DFT results

[hybrid DFT (HSE06)] 4H-SiC (space group P63mc), interstitial As, 4H polytype, neutral, 1 unpaired electron (remark: from a small supercell, whose images affect the defect strongly): smallest eigenvalue of the on-site force-constant matrix of As = 25.0 eV/Å², intermediate principal value of the onsite force-constant tensor Φii of the arsenic atom = 26.1 eV/Å², largest eigenvalue of the on-site force-constant matrix of As = 26.6 eV/Å²